Calculated properties

Compound	Case	Method	Remark	Result
the reaction Si3H8* → SiH3SiHSiH3* + H* on Si-terminated IrSi(011) (axes b < a < c) precovered with 7.6 Si per nm²	1.57 nm² cell	optB88-vdW//rev-vdW-DF2	the same calculation in rev-vdW-DF2 missed its lab check on clean surfaces' barriers	reaction barrier measured from the adsorbed reactant 0.16 eV; reverse barrier referenced to the products adsorbed separately 1.30 eV; apparent activation energy relative to the gas-phase reactant -0.52 eV
reaction Rh(cod)(Cp)* → Rh(Cp)* + cod* on Rh(211) precovered with 7.9 O per nm²	1.78 nm² cell, cod: 1,5-cyclooctadiene	r2SCAN+rVV10//rev-vdW-DF2	the same calculation in rev-vdW-DF2 missed its lab check on clean surfaces' barriers; the surface itself rearranges; the layer rearranges into a higher form than its reference, and a lower one may exist; an adsorbate's ring lies on the surface, and has nearly left its metal; DFT didn't follow the whole path; the slab's lower magnetic state isn't used	reaction barrier measured from the adsorbed reactant 1.48 eV
reaction Al(N(CH3)2)(acac)* → Al(N(CH3)2)* + acac* on Al/Cu-terminated η2-CuAl(001) (axes b < c < a)	acac: acetylacetonate	rev-vdW-DF2	this method missed its lab check	reaction barrier measured from the adsorbed reactant 1.69 eV
decomposition of surface-bound CH3NNH to surface-bound CH3NN and hydrogen adatom on Pt(111)	-	r2SCAN+rVV10//rev-vdW-DF2	the same calculation in rev-vdW-DF2 missed its lab check	reaction barrier measured from the adsorbed reactant 0.65 eV; apparent activation energy relative to the gas-phase reactant -1.33 eV
reaction Ti(CH3C(CH3)O)* → Ti* + CH3C(CH3)O* on Si/Ti-terminated C54-TiSi2(131) (axes a < b < c)	-	r2SCAN+rVV10//rev-vdW-DF2	the same calculation in rev-vdW-DF2 missed its lab check	reaction barrier measured from the adsorbed reactant 1.51 eV
WSi2(112) surface reaction Si3H8* → SiH3SiH2SiH2* + H* (tetragonal structure, Si-terminated slab, 14.5 at./nm² of preadsorbed Si)	in-plane cell area 1.24 nm²	optB88-vdW//rev-vdW-DF2	the same calculation in rev-vdW-DF2 missed its lab check on clean surfaces' barriers; the surface itself rearranges; the layer rearranges into a lower form than its reference; an adsorbed state may be short-lived; the barrier may be far too high, as the path may not begin at the reactant's lowest pose; the search may have missed a lower arrangement of the layer	reaction barrier measured from the adsorbed reactant 0.71 eV
reaction Al(N(CH3)2)F2* → Al(N(CH3)2)F* + F* on Al-terminated D023-ZrAl3(110)	-	optB88-vdW//rev-vdW-DF2	the same calculation in rev-vdW-DF2 missed its lab check	reaction barrier measured from the adsorbed reactant 0.49 eV; apparent activation energy relative to the gas-phase reactant -2.20 eV
Al(CH3)2Cl* → Al(CH3)Cl* + CH3* on the (110) face of IrAl, Al/Ir-terminated, with 9.8 F nm⁻² preadsorbed	in-plane cell area 1.02 nm²	rev-vdW-DF2	this method missed its lab check on clean surfaces' barriers; the surface itself rearranges; the layer rearranges into a higher form than its reference, and a lower one may exist; an adsorbed state may be short-lived; it may split as it lands; the layer has a lower arrangement that the search missed; the barrier may be too high, as the path starts above the reactants' lowest state; the saddle has no imaginary mode on a rigid slab; the search may have missed a lower arrangement of the layer; may include a further rebuilding of the surface; an earlier saddle may be higher; further bonds break past the saddle	reaction barrier measured from the adsorbed reactant 0.48 eV
loss of one O atom from adsorbed HCOOH to the Mo(321) surface, leaving CHOH* and O*, at an iodine precoverage of 5.4 atoms per nm²	in-plane cell area 1.11 nm²	RPBE//rev-vdW-DF2	the layer rearranges into a higher form than its reference, and a lower one may exist; the reactant is unbound in this method, so this means little	reaction barrier measured from the adsorbed reactant 0.25 eV
the reaction Hf(cyclo[CCHCHCHCH])CpCl* → HfCpCl* + cyclo[CCHCHCHCH]* on Hf/N-terminated HfN(100)	-	optB88-vdW//rev-vdW-DF2	the same calculation in rev-vdW-DF2 missed its lab check	reaction barrier measured from the adsorbed reactant 1.25 eV
reaction Ru(Me-amd)2(CO)2* → Ru(Me-amd)2(CO)* + CO* on Ru(0001) precovered with 7.5 O per nm²	1.59 nm² cell, Me-amd: N,N'-dimethylacetamidinate	optB88-vdW//rev-vdW-DF2	the same calculation in rev-vdW-DF2 missed its lab check on clean surfaces' barriers; the barrier may be far too high, as the path may not begin at the reactant's lowest pose	reaction barrier measured from the adsorbed reactant 0.79 eV; apparent activation energy relative to the gas-phase reactant -2.67 eV
reaction Ru(Me-amd)2(CO)2* → Ru(CH3NC(CH3)NCH2)(Me-amd)(CO)2* + H* on Al-terminated RuAl(100) precovered with 1.9 Me-amd per nm²	1.61 nm² cell, Me-amd: N,N'-dimethylacetamidinate	optB88-vdW//rev-vdW-DF2	the same calculation in rev-vdW-DF2 missed its lab check on clean surfaces' barriers	reaction barrier measured from the adsorbed reactant 1.43 eV
the reaction Si2Cl6* → SiCl2SiCl3* + Cl* on Si-terminated NbSi2(10-12) precovered with 5.2 Br per nm²	1.53 nm² cell	r2SCAN+rVV10//rev-vdW-DF2	the same calculation in rev-vdW-DF2 missed its lab check on clean surfaces' barriers; the surface itself rearranges; DFT didn't follow the whole path	reaction barrier measured from the adsorbed reactant 1.08 eV
the reaction CH3CH2OH* → CH2CH2OH* + H* on Ir(111) precovered with 7.8 Cl per nm²	1.03 nm² cell	r2SCAN+rVV10//rev-vdW-DF2	the same calculation in rev-vdW-DF2 missed its lab check on clean surfaces' barriers; the layer rearranges into a higher form than its reference, and a lower one may exist; the barrier may be too high, as the path starts above the reactants' lowest state; the search may have missed a lower arrangement of the layer	reaction barrier measured from the adsorbed reactant 1.36 eV; reverse barrier referenced to the products adsorbed separately 0.36 eV
reaction Co(acac)2* → Co(CH3C(O)CHC(CH2)O)(acac)* + H* on Co/Si-terminated CoSi(100) precovered with 10.2 H per nm²	1.56 nm² cell, acac: acetylacetonate	r2SCAN+rVV10//rev-vdW-DF2	the same calculation in rev-vdW-DF2 missed its lab check on clean surfaces' barriers; the slab's lower magnetic state isn't used; may be bound too weakly, as this method favours another spin	reaction barrier measured from the adsorbed reactant 1.40 eV; apparent activation energy relative to the gas-phase reactant -0.08 eV; difference in gas-referenced transition-state energy between the covered and clean surfaces (covered − clean) 2.18 eV
SiI2OC(CH3)(CHC(CH3)(O))* → acac* + SiI2* on Co/Si-terminated CoSi2(110)	acac: acetylacetonate	RPBE//rev-vdW-DF2	-	reaction barrier measured from the adsorbed reactant 0.40 eV